TiN(100) (clean surface), reaction [C6H6N]* + WOCl4 → Cl* + [C6H6N]WOCl3 at a full inhibitor layer of aniline (bound by aniline → C6H6N* + ½ H2; 4.5 per nm²), at a gas pressure of 10 Pa, in a 1.78 nm² simulation cell
functional: transition-state theory on r2SCAN+rVV10
remark: not checked against measurements; from a constrained structure, not a true saddle; in the adsorbed product the ligand only bridges to the surface; other bonds change too; the top may be a constrained point on the way into the layer; with estimated vibrations
log10(k_rev/s⁻¹) at 400 °C: 4.0

amorphous HfO2 with 6.7 OH per nm², reaction O-H* + HfI4 → O-HfI3* + HI at a full inhibitor layer of (dimethylamino)trimethylsilane (bound by SiMe3(NMe2) + H* → SiC3H9* + C2H7N; 2.5 per nm²), 1.19 nm² cell, gas at 10 Pa
functional: transition-state theory on HSE06-D3(BJ)//r2SCAN+rVV10
remark: not checked against measurements; one patch of a glass that a learned potential made; with estimated vibrations
log10(net TOF / s⁻¹) at 250 °C, without competing reactions: -0.7
log10(net TOF / s⁻¹) at 350 °C, without competing reactions: -0.1

amorphous SiO2 surface bearing 4.1 OH groups per nm², reaction [C10H22Si]H* + RuO4 → [C10H22Si]ORuO2(OH)* at a full inhibitor layer of (dimethylamino)dimethyl(octyl)silane (bound by SiMe2(nOct)(NMe2) + H* → SiC10H23* + C2H7N; 2.8 per nm²), simulation cell cross-section 1.45 nm²
functional: HSE06-D3(BJ)//r2SCAN+rVV10
remark: not checked against measurements; its electronic state is in doubt; one patch of a glass that a learned potential made; the reference layer relaxed to a lower form; the slab has a lower form
ΔE‡ relative to the separated reactants: 0.45 eV
activation energy E_a referenced to the adsorbed state: 1.08 eV

clean (0001) surface of ruthenium, reaction TiBr4 → TiBr4* (between the inhibitors) at a full inhibitor layer of butanethiol (bound by BuSH → C4H9S* + ½ H2; 5.7 per nm²), less one molecule per cell,, simulation cell cross-section 1.57 nm²
functional: r2SCAN+rVV10
remark: not checked against measurements; the inhibitors move aside, over an unknown barrier
ΔE_r for forming the adsorbed products from the non-interacting reactants: -1.83 eV

clean (110) surface of tungsten, reaction [C5H14NSi]* + AlEt3 → Et* + [C5H14NSi]AlEt2* (AlEt3 = triethylaluminium) at a full inhibitor layer of (dimethylamino)trimethylsilane (bound by SiMe3(NMe2) → SiC5H14N* + ½ H2; 2.0 per nm²), at a gas pressure of 10 Pa, in a 1.48 nm² simulation cell
functional: transition-state theory on optB88-vdW//r2SCAN+rVV10
remark: not checked against measurements; with estimated vibrations
base-10 logarithm of the unimolecular rate constant from the adsorbed state in s⁻¹ at 250 °C: -8.0